{"compound": "SmPt₂Zn₂", "space_group": "P4/mmm", "method": "PBEsol+SOC", "net moment [μB per atom]": 1.1}
{"compound": "Ru₂Ni₄CoCu", "space_group": "C222", "system": "on the lattice of Ru2Ir4CoCu", "method": "r2SCAN", "net moment [μB per atom]": 1.1}
{"compound": "Nb₆Cr₅Ni", "space_group": "Immm", "method": "PBEsol", "bulk modulus [GPa]": 218}
{"compound": "C₈H₁₀", "space_group": "P2₁/c", "system": "at 3 GPa", "method": "rVV10", "calculated band gap [eV]": 3.8}